When CoPt2Rh12 (space group I4/m) is calculated with PET-OMat-S (machine-learned potential), the elastic-constant Debye temperature T_D is 432.0 K.